Simulation summary

* WVS2Se2 (P1), Bi-for-S substitution (Bi_S) (site 4 of 4), substituted fraction x = 1/8: rev-vdW-DF2 (remark: doubtful: it includes the strain energy of another functional's geometry) energy of substitution 2.34 eV
* RhPt2Ge4(010) (C2/m), film thickness 8.4 Å: PBEsol N(E) within ~0.2 eV of E_F 0.414 states/eV per atom
* Ag4Zn5Al(110) (P4/mmm), film thickness 7.9 Å: r²SCAN calculated bandgap energy 0.00 eV
* BaSr2Ga2Si2 (Immm), (010) surface, 12.1 Å film: HSE06 N(E) within ~0.2 eV of E_F 0.374 states/eV per atom
* Ir3RhIn4(100) (I4/mmm), film thickness 6.9 Å: r²SCAN specific surface energy 1.23 J m-2
* Ni3Au2CuSn6 (P-3m1): SG4 N(E) within ~0.4 eV of E_F 0.435 states/eV per atom
* TiTaAlN (P-6m2), neutral Ti-on-Ta antisite, 32-atom cell: MVS N(E) within ~0.4 eV of E_F 0.397 states/eV per atom
* kesterite-type Ag2ZnGeSe4, Cl-for-Se substitution (ClSe), substituted fraction x = 1/16: AM05 net spin magnetic moment per cell 0.926 μB, maximum local spin moment 0.284 μB
* InGaNAs (Pmc21), (110) surface, 6.6 Å film: r²SCAN+D4 IP 5.39 eV
* Sc3Pd12Sb (P4/mmm), neutral Sc vacancy defect (VSc) (site 2 of 2), supercell size: 32 atoms: PBEsol N(E) within ~0.4 eV of E_F 0.701 states/eV per atom
* LaPtSbO6 (P312), neutral Pt vacancy, 54-atom cell, from the pure elements: r²SCAN energy of formation 6.94 eV
* W6PtNi (P4/mmm), neutral Ni-on-Pt antisite, 32-atom cell: PBEsol N(E) within ~0.4 eV of E_F 0.809 states/eV per atom